Calculated properties

Calculations on the etch step (*O)3SiF + FNO(g) → (*O)2SiF2 + *ONO (FNO breaking the Si-O back bond) on F/α-cristobalite SiO₂(101) at a coverage of 4.9 nm⁻² (simulation cell of 1.63 nm²) with rev-vdW-DF2//r²SCAN+rVV10 (remark: r2SCAN+rVV10 missed its lab check on barriers; a lower path may exist) yield an activation barrier (from the adsorbed state) of 0.67 eV, a transition-state energy (relative to the separated reactants) of 0.45 eV, a reverse barrier of 0.04 eV and an overall barrier (largest rise from any state to a later one) of 0.67 eV. With HSE06-D3(BJ)//r²SCAN+rVV10, we obtain for the reaction Si-H* + SiMe3(NMe2) → Si-NMe2* + SiHMe3 (SiMe3(NMe2) = (dimethylamino)trimethylsilane) on H-terminated Si(110) (one H per top-layer Si atom) (A = 1.25 nm² per cell) (remark: r2SCAN+rVV10 missed its lab check on barriers) an activation barrier (from the adsorbed state) of 2.26 eV and a transition-state energy (relative to the separated reactants) of 1.74 eV.